Simulation summary

Within r2SCAN+rVV10, the reaction O-H* + TiCl4 → O-TiCl3* + HCl at a full inhibitor layer of acetic acid (bound by AcOH + OH* → C2H3O2* + H2O; 3.4 per nm²), less one molecule per cell, on a-SiO2 with a surface OH coverage of 4.1 per nm² (1.45 nm² of surface per supercell) (remark: one patch of a glass that a learned potential made; the slab has a lower form) is found to have a reacting H-Cl distance at the transition state of 1.47 Å, a reacting Ti-O distance at the transition state of 1.92 Å, a reacting O-H distance at the transition state of 1.29 Å and a reacting Ti-Cl distance at the transition state of 2.69 Å.